Formula & Symmetry & System & expt. & Method & Remark & Computed energy gap [eV] \\
\hline
HfPt$_{8}$ & I4/mmm, tetragonal & - & - & HSE06 & - & 0.00 \\
CuNi$_{3}$Ti$_{2}$ & P$\bar{3}$m1, trigonal & - & - & r2SCAN & - & 0.00 \\
AlNiRhY$_{2}$ & - & thin (100)-oriented layer, about 8 Å thick (on the ordered crystal's own axes), with Zn for the outermost Al & - & HSE06 & - & 0.00 \\
(110) Co$_{4}$NiPd surface & Amm2, orthorhombic & 4.3 Å film & - & HSE06 & - & 0.00 \\
BiCuZn & Cmcm, orthorhombic & nanosheet, 1 layer & - & HSE06+D3(BJ) & - & 0.00 \\
Ni$_{2}$P$_{2}$Yb & Fmmm, orthorhombic & - & - & HISS & - & 0.00 \\
BiSb5Se9 & P31m & - & - & HSE06+D3 & - & 0.65 \\
(110) AuMgPtSc surface & F$\bar{4}$3m, cubic & 4.6 Å film & - & PBEsol & - & 0.00 \\
InNbTi$_{2}$ & P4/mmm, tetragonal & - & - & HSE06 & - & 0.00 \\
(100) MoO$_{4}$Sr surface & Cmcm, orthorhombic & 11.4 Å film & - & HSE06 & - & 5.58 \\
Fe$_{5}$RuSi$_{3}$Ti$_{3}$ & Imm2, orthorhombic & - & - & PBEsol & - & 0.28 \\
(100) AlI$_{4}$Na surface & I$\bar{4}$, tetragonal & 10.7 Å film & - & HISS+SOC & - & 5.12 \\
Al$_{8}$FeRh$_{2}$ & - & thin (001)-oriented layer, about 11 Å thick (on the ordered crystal's own axes), with In for the outermost Al & - & vdW-DF-C09 & - & 0.00 \\
InNOZn & Pmc2$_{1}$, orthorhombic & - & - & TM & - & 0.00 \\
(010) AlGaS$_{2}$Se surface & Cm, monoclinic & 5.6 Å film & - & HSE06 & doubtful: the cells may differ in a second way, such as a distortion that only some of them made, so their differences needn't come from the stated change & 3.30 \\
IrSbAs & P21/c & (001) surface, 5.9 Å film & bulk IrSbAs (phase not stated): band gap 0.4 eV (ceramic, approximate thermal gap, sintered sample, data up to 800 K, resistivity versus temperature) & LDA & - & 0.00 \\